Within r2SCAN+rVV10, NiN₄H₆O₄ [C2/m] (P = 6 GPa) is found to have a median optical transition energy of 5.689 eV.